First-principles data

CrTa2CN2 (space group P-6m2, no. 187), in the Ta2WCN2 lattice
functional: GGA-PBE
remark: doubtful
DOS near EF (about ±0.2 eV): 0.488 states/eV per atom

fcc aluminum, at a pressure of 3 GPa
functional: r2SCAN+D4
DOS near EF (about ±0.2 eV): 0.331 states/eV per atom
average vF: 15.51 10⁵ m/s

FeNi (space group Fmmm, no. 69), ε_[100] = +2%, uniaxial
functional: GGA-PBE
DOS near EF (about ±0.2 eV): 0.881 states/eV per atom
near-EF spin polarization: -62.78 %
largest atomic spin magnetic moment: 2.668 μ_B
measured: unstrained Fe0.5Ni0.5 (alloy, Fm-3m): ordered moment 2.54 μB (single crystal, for Fe, 300 K, disordered, neutron scattering)

AlAg (space group P-6m2, no. 187)
functional: SCAN
DOS near EF (about ±0.2 eV): 0.237 states/eV per atom
average vF: 9.948 10⁵ m/s

B2 ruthenium aluminide (space group Pm-3m, no. 221), ε_[001] = -1.2%, uniaxial
functional: GGA-PBE
DOS near EF (about ±0.2 eV): 0.798 states/eV per atom
average vF: 5.510 10⁵ m/s
elastic strain energy: 1.462 meV per atom
uniaxial normal stress (compression negative): -2.807 GPa

GeV3C3Sn (space group Pmm2, no. 25)
functional: rSCAN
DOS near EF (about ±0.2 eV): 0.518 states/eV per atom

WTi2Si2Ge4 (space group C2, no. 5), under uniaxial strain of +2.4% in the [010] direction, other dimensions fixed
functional: DFT-LDA
DOS near EF (about ±0.2 eV): 0.319 states/eV per atom

Fe3Ni3C2 (space group C2), -4.5% uniaxial strain along [001], other dimensions held
functional: GGA-PBE
DOS near EF (about ±0.2 eV): 0.742 states/eV per atom
near-EF spin polarization: -29.41 %
largest atomic spin magnetic moment: 2.071 μ_B